Simulation summary

1. 4H-SiC in P63mc, F on C's site next to N on C's site, 4H polytype, charge -1, spin 1/2, on the hexagonal site of C and the quasi-cubic site of C, about C1 symmetry, nucleus: C with 4 Si at 1.85 to 1.88 Å, 1.88 Å from the atom with the most spin: DD-PBE0 on HSE06 geometries isotropic ¹³C hyperfine coupling a 32.2 MHz, axial ¹³C hyperfine coupling b (A∥ = a + 2b) 3.86 MHz, net spin on the atom (in its Voronoi cell) 0.043 electrons